According to DFT-PBE, Li$_9$Co$_2$Al$_3$ (space group P4/mmm) has a formation enthalpy of -0.18 eV per atom.

At the r²SCAN+rVV10 level, MgBe$_2$Se$_3$ (space group Cc) shows a formation enthalpy of -1.06 eV per atom.

At the r²SCAN+rVV10 level, LaRuI (space group P6$_3$/mmc) shows a formation enthalpy of -0.88 eV per atom.

According to DFT-r2SCAN, Th$_2$FeAl$_4$Ge$_2$ (space group I4/mmm) has a formation enthalpy of -0.51 eV per atom.

According to r²SCAN+rVV10, Ba$_2$BiO$_3$I (space group R$\bar{3}$) has a formation enthalpy of -2.19 eV per atom.

According to DFT-HSE06, Ag$_2$Pd$_3$O$_4$ (space group P6/mmm) has a formation enthalpy of -0.26 eV per atom.

At the DFT-r2SCAN level, Gd$_3$Sn$_2$Si (space group Cmcm) shows a formation enthalpy of -0.78 eV per atom.

According to DFT-r2SCAN, CsMnCrSe$_2$ (space group Cccm) has a formation enthalpy of -1.01 eV per atom.

At the DFT-PBE level, Rh2Ga (space group P-62m) shows a formation enthalpy of -0.26 eV per atom.

According to DFT-r2SCAN, ScAu$_4$Sn$_4$ (space group P3m1) has a formation enthalpy of -0.28 eV per atom.

According to DFT-PBE, BaPtIn2 (space group Cmcm) has a formation enthalpy of -0.65 eV per atom.

At the DFT-r2SCAN level, NaLi$_2$AlH$_6$ (space group P1) shows a formation enthalpy of -0.30 eV per atom.

According to HSE06+D3, tetragonal SiS$_2$ (space group I$\bar{4}$2d) has a formation enthalpy of -0.74 eV per atom. Measurements on SiS2 (Ibam) find a formation enthalpy of -250.6 kJ/mol (298 K).

According to r²SCANh, CaAl$_2$O$_4$ (space group Fd$\bar{3}$m) has a formation enthalpy of -3.20 eV per atom. Measurements on CaAl2O4 (P21/c) find a formation enthalpy of -2327 kJ/mol (298 K).

According to r²SCAN+rVV10, CsMnTe$_2$ (space group I$\bar{4}$m2) has a formation enthalpy of -0.76 eV per atom.

According to DFT-r2SCAN, Mg$_2$CdSb$_2$ (space group P$\bar{4}$m2) has a formation enthalpy of -0.38 eV per atom.

At the DFT-r2SCAN level, ZrVH$_4$ (space group P4/mmm) shows a formation enthalpy of -0.44 eV per atom.

At the DFT-r2SCAN level, Ca$_2$PdAu (space group Amm2) shows a formation enthalpy of -0.79 eV per atom.

According to DFT-r2SCAN, YAuAl (space group Pnma) has a formation enthalpy of -0.89 eV per atom.

According to r²SCAN+rVV10, Pb$_3$Rh$_2$Te$_3$ (space group R$\bar{3}$) has a formation enthalpy of -0.38 eV per atom.

At the DFT-PBE level, GdBi$_2$O$_4$Cl (space group P4/mmm) shows a formation enthalpy of -2.00 eV per atom.

According to DFT-r2SCAN, Cs$_2$Zn$_3$N$_2$S (space group Cm) has a formation enthalpy of -0.36 eV per atom.

At the r²SCAN+rVV10 level, gamma-InSe shows a formation enthalpy of -0.65 eV per atom. When it is measured, the formation enthalpy is -118 kJ/mol (rhombohedral, 298 K).

According to r²SCAN+rVV10, MoIBr3 (space group P-1) has a formation enthalpy of -0.59 eV per atom.